DFT results

zinc-blende Ge₀.₅Si₀.₅, Au substituting for Ge (Au(Ge)), ordered model, q = +1, n_def = 1×10²⁰ cm⁻³, T = 300 K, BTE-RTA without phonon-carrier scattering
functional: PBEsol (partly with r²SCAN force constants) + T-matrix and Boltzmann transport
remark: the same calculation in r2SCAN missed its lab check on dopants that give free carriers; rough, as its electronic state depends on the k-points; the real, disordered material conducts heat much less well; the force constants are rough
frequency below which phonons contribute 50% of κL: 2.7 THz
phonon MFP at 50% thermal conductivity accumulation: 63 nm

substitutional nitrogen (N_O) near the interface in an amorphous Al₂O₃-on-InGaZn₄O₇ stack, both layers amorphous, z = 6.4 Å into a-InGaZn₄O₇ (z = 0 at interface 1), bonding neighbors: 1 Ga, 1 In, 2 Zn
functional: hybrid DFT (HSE06)
remark: one site in one model; this method missed its lab check
isotropic 14N hyperfine parameter at the most spin-polarized atom in charge state +4: 51.7 MHz

transition state of the gas-phase reaction Ru(cyclo[CHCHCHCHN])(EtCp) + SiH(OSiH3)3 → RuH(cyclo[CHCHCHCHN]) + Si(OSiH3)3(cyclo[C(CH2CH3)CHCHCHCH]), singlet path, step 1 of 2; second reactant: a molecular model of a hydride; surface modeled: silica
functional: ωB97X-D3(BJ)
r(Ru–C) of the scissile bond: 2.10 angstrom
MBO(Ru–C) for the bond broken during the reaction: 2.80
r(Si–H) of the scissile bond: 1.49 angstrom
MBO(Si–H) for the bond broken during the reaction: 0.77
distance between the Ru and H atoms that become bonded in the reaction: 1.96 angstrom
Mayer bond order (MBO) of the Ru–H bond created during the reaction: 0.19

amorphous HfO2 on amorphous In2O3, O atom (bonded to 1 S at 1.51 Å and 2 Hf at 2.27 to 2.35 Å; bonded to the added S; 1.5 Å into the amorphous HfO2 from the interface) at an O vacancy with added S (charge +6; 2.2 Å into the amorphous HfO2 from the interface) in a stack
functional: PBEsol ΔSCF on HSE06 geometries
remark: atoms' shifts narrowly missed their lab check; one small model of the interface; includes a wider rearrangement of the stack; includes this model's interface dipole
O 1s CLS vs. mean BE inside defect-free a-In₂O₃: 3.21 eV
O 1s initial-state shift with respect to the average binding energy in the interior of the amorphous In₂O₃ without the defect: 2.29 eV
core-hole screening part of the oxygen 1s XPS peak shift from the mean position inside the defect-free amorphous In₂O₃ layer: 0.92 eV

2H-WS₂ (space group P63/mmc) with Cl replacing 2.08% of the S atoms (7.7×10²⁰ cm⁻³), no SOC, bulk layered, periodic neutral dopants at the undoped r2SCAN+rVV10 lattice constants, 3m site
functional: LAK on r²SCAN+rVV10 geometries
remark: not checked against measurements; another form is close in energy, and other methods may prefer it; its carriers are neither clearly free nor bound
ΔE on doping (lowest sublevel of the split CB edge, majority spin): -0.281 eV
share of spectral weight held by the lowest level resulting from the splitting of the majority-spin CBM: 22 %
doping-induced shift of the second-lowest sublevel of the split conduction band edge (majority spin): -0.098 eV
share of spectral weight in the second-lowest sublevel of the split CBM, majority spin: 16 %
shift upon doping of the third-lowest split CB-edge level, spin-majority: -0.047 eV
spectral weight of the third-lowest level into which the conduction band edge splits, majority spin: 25 %

ZnTe (space group F-43m), Ge on Zn's site, net spin 0 μB at charge +2 and 1 μB at charge +1
functional: hybrid DFT (HSE06)
remark: such values missed their lab check
emission FWHM at 0 K for electron capture in charge state +2: 0.18 eV
spectral width of the emission at T = 0 K (h⁺ capture, initial q = +1): 0.16 eV

pristine MgO (100) facet, Cl atom (bonded to Ta) of intact adsorbed TaCl5, adsorbed at a surface density of 0.71 × 10¹⁴ per cm²
functional: r²SCAN ΔSCF on r²SCAN+rVV10 geometries
remark: its lab check passed, but had no case like this; a bond of the surface opens
Cl 2p3/2 BE (vs. E_vac of the adsorbate-free surface, one-point calibration to experiment): 202.91 eV

third transition state of the Si-O cleavage reaction in the aqueous etching of SiO₂ by HF (modeled with the SiF₃-OSiH₃ cluster), 2 further explicit waters, etchant at 1 mol/L, associative path; at this point: Si-O breaks
functional: B3LYP-D4/C-PCM
Si(central)–O(leaving) bond length: 2.925 angstrom
absolute value of the imaginary frequency: 64 1/cm

polar orthorhombic (Pca21) ZrO2 with S on 6.25% of the anion sites, stress-free, Zr32O60S4 cell, uniform polarization reversal through the tetragonal structure
functional: DFT (LDA)
remark: the same calculation in r2SCAN+rVV10 missed its lab check; the tetragonal structure is distorted; real films switch at far lower fields
Ec,int from the path's maximum slope, forward direction: 20.2 MV/cm
intrinsic Ec from the steepest slope of the path (backward): 21.6 MV/cm

reaction Ir(MeCp)(cod)* → Ir(cyclo[CCH2CH2CHCHCH2CH2CH])(MeCp)* + H* on Ir(211) precovered with 7.7 CO per nm², 1.82 nm² cell, cod: 1,5-cyclooctadiene
functional: RPBE//rev-vdW-DF2
ETS relative to the gas-phase reactant: 5.20 eV

non-crystalline In–Ga–Zn oxide with [In]:[Ga]:[Zn] = 2:1:3, In atom (bonded to 5 O at 2.07 to 2.26 Å), defect-free quenched configuration #7
functional: HSE06 on r²SCAN geometries
remark: such values missed their lab check, which had only other elements; a learned potential made the glass
indium-115 quadrupolar coupling C_Q: 183 MHz

amorphous oxide of In and Zn in the atomic ratio 1:1, In atom (with a share of the trapped electrons; neighbours O at 2.07, 2.15, 2.31 and 2.58 Å; nearest metal In at 2.67 Å; 2.65 Å from the defect) at interstitial H (charge -1; as a hydroxyl; nearest metals In at 2.6 Å, Zn at 2.6 Å, In at 2.6 Å, In at 2.9 Å and Zn at 2.9 Å)
functional: DFT (r2SCAN)
remark: a learned potential made the glass; metals trap two of the electrons, and in HSE06 such forms are almost never as stable as charge +1; includes a lasting rearrangement of the glass
s-electron gain inside the atomic sphere vs. the same atom with no defect: 0.17

alpha-Al₂O₃ (space group R-3c, No. 167), interstitial Ta (Taᵢ), μ_tot(q = 0) = 1 μB, μ_tot(q = -1) = 2 μB, q = 0 in a metastable atomic configuration
functional: DFT (r2SCAN)
remark: one charge is never the lowest (negative U); the spin is unsure; such values missed their lab check
energy released on relaxing charge state 0 from the equilibrium geometry of charge state -1 to its own: 2.22 eV

β-Si₃N₄, Pb substituting for Si (Pb(Si)), charge -1, spin 1/2, about Cs symmetry, nucleus: Si with 4 N at 1.65 to 1.76 Å, 3.04 Å from the atom with the most spin, mean of 2 alike
functional: PBEsol on HSE06 geometries
remark: this charge is never the stable one; the isotropic part lacks core polarization
isotropic hyperfine constant a(²⁹Si): 6.35 MHz
²⁹Si dipolar hyperfine coupling T (A∥ = a_iso + 2T): -0.78 MHz

amorphous InGaZnO₄ surface with 6.9 OH groups per nm², band of the O-H stretch of weakly hydrogen-bonded OH bonded to Ga (one mode per cell) at the reacting site before the step O-H* + AlMe3 → O-AlMe2* + CH4, slab model with a cell area of 1.2 nm²
functional: r²SCAN+rVV10
remark: such values missed their lab check in r2SCAN+rVV10; one small patch, and a learned potential made the glass
harmonic frequency ω: 3688 1/cm
harmonic frequency with H replaced by D: 2685 1/cm

diffusion of the Ge interstitial or interstitialcy along the Σ13 (510)[001] symmetric tilt grain boundary in diamond-cubic Si, Q = 0
functional: hybrid DFT (HSE06)
remark: not checked against measurements
segregation energy ΔE_seg measured from the same defect in the bulk Si lattice (negative = attractive): -1.88 eV